Simulation summary

## C8H6N4O2 in P21/c
HSE06 results
computed smallest direct gap: 4.41 eV
computed band gap including spin-orbit coupling: 4.15 eV